Formula & Case & Theory & Remark & Result \\
\hline
a-SiO$_{2}$ with a surface OH coverage of 4.1 per nm² & Mo(CO)6 adsorbed on a full inhibitor layer of octylphosphonic acid (bound by OctPO3H2 + OH* → PC8H18O3* + H2O; 4.1 per nm²), A = 1.45 nm² per cell & transition-state theory on optB88-vdW//r2SCAN+rVV10 & not checked against measurements; one patch of a glass that a learned potential made; the slab has a lower form; with estimated vibrations & Arrhenius E$_{des}$ for intact molecular desorption at 250 °C 0.58 eV; log10 of the molecular desorption rate constant in s⁻¹ at 150 °C 9.5; log10 of the molecular desorption rate constant in s⁻¹ at 250 °C 10.8; log10 of the molecular desorption rate constant in s⁻¹ at 350 °C 11.7 \\
pristine TiN(100) & reaction MoO2Cl2 → MoO2Cl* + Cl* at a full inhibitor layer of 1,3-diisopropylimidazol-2-ylidene (bound by IiPr → C9H15N2* + ½ H2; 1.7 per nm²), less one molecule per cell,, A = 1.78 nm² per cell & r2SCAN+rVV10 & its electronic state is in doubt & Bader atomic charge of the Ti atom taking part in the reaction, at the transition state 1.86 e; Bader atomic charge of the Mo atom taking part in the reaction, at the transition state 1.64 e; Bader atomic charge of the Cl atom taking part in the reaction, at the transition state -0.75 e \\
bare copper(111) & tricarbonyl(1,3-cyclohexadiene)ruthenium adsorbed on a full inhibitor layer of pyridine (bound by pyridine → C5H4N* + ½ H2; 4.7 per nm²), less one molecule per cell,, A = 1.48 nm² per cell & transition-state theory on rev-vdW-DF2//r2SCAN+rVV10 & not checked against measurements; with estimated vibrations & log10 of the molecular desorption rate constant in s⁻¹ at 150 °C 12.6 \\
Ge(100)-(2×1) with H-Ge-Ge-H surface dimers (one H per dimer atom) & reaction Ge-H* + Hf(NMe2)4 → Ge-NMe2* + HfH(NMe2)3 (Hf(NMe2)4 = tetrakis(dimethylamido)hafnium), A = 1.28 nm² per cell & HSE06-D3(BJ)//r2SCAN+rVV10 & r2SCAN+rVV10 missed its lab check on barriers; a lower path may exist & barrier height measured from the adsorbed state 1.02 eV; apparent activation energy relative to the separated reactants 0.17 eV \\
hydroxylated monoclinic ZrO2(-111), with 4.5 bridging OH per nm², carrying the product of O-H* + Ru(cymene)(chd) → O-Ru(cymene)(chd·H)* & reaction Ru(cymene)(chd·H)* + H2 → RuH(cymene)* + chd·H2, 10 Pa gas pressure, 1.33 nm² cell & transition-state theory on optB88-vdW//r2SCAN+rVV10 & not checked against measurements & Arrhenius desorption energy E$_{des}$ of the gaseous product, T = 250 °C 1.04 eV; log10 of the desorption rate constant of the gaseous product in s⁻¹ at 250 °C 8.2 \\
bare Ru(0001) & tris(acetylacetonato)ruthenium adsorbed on a full inhibitor layer of acetic acid (bound by AcOH → C2H3O2* + ½ H2; 7.6 per nm²), less one molecule per cell,, 1.57 nm² cell & transition-state theory on optB88-vdW//r2SCAN+rVV10 & not checked against measurements; with estimated vibrations & Arrhenius E$_{des}$ for intact molecular desorption at 250 °C 1.26 eV; log10 of the molecular desorption rate constant in s⁻¹ at 150 °C 4.5; log10 of the molecular desorption rate constant in s⁻¹ at 250 °C 7.4; log10 of the molecular desorption rate constant in s⁻¹ at 350 °C 9.3 \\
a-HfO$_{2}$ with a surface OH coverage of 6.7 per nm² & reaction O-H* + HfCp(OMe)3 → O-Hf(OMe)3* + CpH (HfCp(OMe)3 = (cyclopentadienyl)trimethoxohafnium) at a full inhibitor layer of acetic acid (bound by AcOH + OH* → C2H3O2* + H2O; 6.7 per nm²), less one molecule per cell,, A = 1.19 nm² per cell & HSE06-D3(BJ)//r2SCAN+rVV10 & not checked against measurements; a surface atom is drawn up, over an unknown barrier; one patch of a glass that a learned potential made & adsorbed-product state energy with respect to the isolated reactants -0.46 eV; net reaction energy with reactants and products at infinite separation -0.28 eV \\
bare platinum(111) & reaction Ru(tmm)(CO)3 → C7H5O3Ru* + H* (by C-H scission; Ru(tmm)(CO)3 = tricarbonyl(trimethylenemethane)ruthenium) at a full inhibitor layer of butylphosphonic acid (bound by BuPO3H2 → PC4H10O3* + ½ H2; 4.8 per nm²), 10 Pa gas pressure, 1.67 nm² cell & transition-state theory on optB88-vdW//r2SCAN+rVV10 & not checked against measurements; from a constrained structure, not a true saddle; the final products' energy is unknown; with estimated vibrations & base-10 logarithm of the per-site net rate in s⁻¹ at 150 °C, assuming no competing reactions -65.7; base-10 logarithm of the per-site net rate in s⁻¹ at 250 °C, assuming no competing reactions -53.5; base-10 logarithm of the per-site net rate in s⁻¹ at 350 °C, assuming no competing reactions -45.2 \\
bare tungsten(110) & reaction [C6H5N]H* + AlEt3 → [C6H5N]AlEt2* + C2H6 (AlEt3 = triethylaluminium) at a full inhibitor layer of aniline (bound by aniline → C6H6N* + ½ H2; 2.7 per nm²), A = 1.48 nm² per cell & r2SCAN+rVV10 & - & length of the reacting H–C bond in the transition-state structure 1.52 Å; length of the reacting Al–N bond in the transition-state structure 1.95 Å; length of the reacting N–H bond in the transition-state structure 1.34 Å; length of the reacting Al–C bond in the transition-state structure 2.17 Å \\
bare molybdenum(110) & reaction MoF6 → MoF6* (between the inhibitors) at a full inhibitor layer of 3-hexyne (bound by hexyne → C6H9* + ½ H2; 3.3 per nm²), A = 1.54 nm² per cell & rev-vdW-DF2//r2SCAN+rVV10 & not checked against measurements & adsorbed-product state energy with respect to the isolated reactants -1.00 eV \\
amorphous MoO3 with 4.1 OH per nm² (a model of molybdenum's native oxide) & reaction Ru(tmm)(CO)3 → Ru(tmm)(CO)2* + CO (Ru(tmm)(CO)3 = tricarbonyl(trimethylenemethane)ruthenium) at a full inhibitor layer of 3-hexyne (bound by hexyne + H* → C6H11*; 2.7 per nm²), less one molecule per cell,, 1.46 nm² cell, gas at 10 Pa & transition-state theory on optB88-vdW//r2SCAN+rVV10 & not checked against measurements; an unconfirmed saddle; one patch of a glass that a learned potential made; with estimated vibrations & log k (base 10, k in s⁻¹) for the surface reaction from the adsorbed state at 250 °C -4.6; log10 of the rate constant of the reverse reaction in s⁻¹ at 250 °C 10.2 \\
a-Ta$_{2}$O$_{5}$ with a surface OH coverage of 4.7 per nm² & inhibitor layer of (dimethylamino)trimethylsilane (bound by SiMe3(NMe2) + H* → SiC3H9* + C2H7N), A = 1.27 nm² per cell & HSE06-D3(BJ)//r2SCAN+rVV10 & r2SCAN+rVV10 missed its lab check on layers' densities and losses; one patch of a glass that a learned potential made; the slab has a lower form & full-layer coverage, until sites run out or further molecules gain over 0.7 eV less than the first 3.9 molecules per nm² \\
bare cobalt(0001) & reaction CoCp(CO)2 → Co(C5H5)(CO)* + CO* (CoCp(CO)2 = dicarbonyl(cyclopentadienyl)cobalt) at a full inhibitor layer of (dimethylamino)trimethylsilane (bound by SiMe3(NMe2) → SiC5H14N* + ½ H2; 2.0 per nm²), less one molecule per cell,, A = 1.47 nm² per cell & rev-vdW-DF2//r2SCAN+rVV10 & not checked against measurements & apparent activation energy relative to the separated reactants -2.53 eV; barrier height measured from the adsorbed state 0.18 eV; shift of the transition-state energy by the inhibitor, inhibited less uninhibited surface, each at its best site -0.14 eV; adsorbed-product state energy with respect to the isolated reactants -2.87 eV \\
Si(110) covered by a monolayer of hydrogen (one atom bound to each uppermost Si) & reaction Si-H* + GeCl4 → Si-GeCl3* + HCl, 10 Pa gas pressure, 1.25 nm² cell & transition-state theory on r2SCAN+rVV10 & this method missed its lab check on sticking probabilities; with estimated vibrations & log10 of the pre-exponential factor for the reaction from the adsorbed state in s⁻¹ at 250 °C 12.1; log k (base 10, k in s⁻¹) for the surface reaction from the adsorbed state at 250 °C -10.4 \\
Ru(0001) surface covered by disordered RuO$_{2}$ with 3.8 OH/nm² (Ru native-oxide model) & tetrakis(dimethylamido)hafnium adsorbed on a full inhibitor layer of pyridine (bound by pyridine → pyridine*; 1.9 per nm²), 10 Pa gas pressure, 1.57 nm² cell & transition-state theory on r2SCAN+rVV10 & not checked against measurements; one patch of a glass that a learned potential made; the reference layer relaxed to a lower form; with estimated vibrations & log10 of the equilibrium site occupancy (fraction of sites) by the intact molecule at 250 °C, neglecting reactions -3.5 \\
Cu2O(100) with 5.6 bridging OH per nm² (a model of copper's native oxide), carrying the product of Ru(cymene)(chd) → C16H21Ru* + H* (by C-H scission, and then H2O leaves to the gas, taking the surface's OH with it) & reaction Ru(cymene)(C6H7)* + H2 → Ru(C6H7)(H2)* + cymene (with the co-reactant's H-H bond parted), A = 1.43 nm² per cell & r2SCAN+rVV10 & not checked against measurements; a lower path may exist; crowded by its periodic images; from a constrained structure, not a true saddle; the precursor's own reaction is doubtful & barrier height measured from the adsorbed state 1.56 eV \\